Computed values

cubic CuLi2Sb (space group F-43m), with the lattice vectors of Li2PtSb; DFT (r2SCAN); calculated band gap 0.75 eV